Calculated properties

Within r²SCAN+rVV10, a surface Hf atom (bonded to 4 F and 4 O; 2.2 Å below the adsorbate-free surface's top heavy atom; one of 2 alike) beside intact adsorbed CoCp(CO)2 on fluorinated monoclinic HfO2(-111), with 18.3 F per nm² (coverage 0.76 per nm²) (remark: the surface is metastable, as it has a lower form; a bond of the surface opens) is found to have a length of the shortest hafnium–fluorine bond of 1.89 angstrom, a longest Hf-F bond distance of 2.25 angstrom, a length of the shortest hafnium–oxygen bond of 2.09 angstrom and a longest Hf-O bond distance of 2.42 angstrom.